At the SevenNet-0+D3(BJ) (machine-learned potential) level, In5B2P5As2 (Imm2) shows an E_f of 0.03 eV atom⁻¹.
According to TPSS, ordered In0.5Ga0.5P0.25Sb0.75 (P-4m2) (remark: doubtful: it includes the strain energy of another functional's geometry) has an E_f of -0.11 eV atom⁻¹.
At the LDA level, cubic Y2O3 (Ia-3) (remark: doubtful: it includes the strain energy of another functional's geometry) shows an E_f of -3.94 eV atom⁻¹. Experimentally, it has a formation enthalpy of -1907 kJ/mol (298 K).
According to PBEsol, Sc3N (R-3c) has an E_f of -0.95 eV atom⁻¹.
According to HSE06, InGa4NAs4 (R3m) has an E_f of -0.30 eV atom⁻¹.
According to mBEEF, NbCo4Ga3 (I4/mmm) (remark: doubtful: it includes the strain energy of another functional's geometry) has an E_f of -0.40 eV atom⁻¹.
According to vdW-DF-cx, PtZn (Pmmn) (remark: doubtful: it includes the strain energy of another functional's geometry) has an E_f of -0.42 eV atom⁻¹.
According to PBEsol, AlCo3Ag (R3m) has an E_f of 0.11 eV atom⁻¹.
At the PBEsol level, Ca4Ir2TiPtN4 (Fmmm) shows an E_f of -0.81 eV atom⁻¹.
At the r²SCAN level, Fe2TlO3 (Cmcm) (remark: doubtful: it includes the strain energy of another functional's geometry) shows an E_f of -1.00 eV atom⁻¹.
According to LDA, W2RhAl3 (R-3m) (remark: doubtful: it includes the strain energy of another functional's geometry) has an E_f of -0.34 eV atom⁻¹.
According to LDA, Li2GeS3 (Imm2) (remark: doubtful: it includes the strain energy of another functional's geometry) has an E_f of -0.97 eV atom⁻¹.
At the RPA@PBEsol level, MnWN2 (P63/mmc) (remark: doubtful: it includes the strain energy of another functional's geometry) shows an E_f of -0.34 eV atom⁻¹.
At the SCAN level, NiGe (P213) (remark: doubtful: it includes the strain energy of another functional's geometry) shows an E_f of -0.17 eV atom⁻¹.
According to PBEsol, Ga2AlSb2P (Imm2) has an E_f of -0.21 eV atom⁻¹.
According to PET-OMAD-S (machine-learned potential), Ga4AlN3As2 (Cm) has an E_f of -0.40 eV atom⁻¹.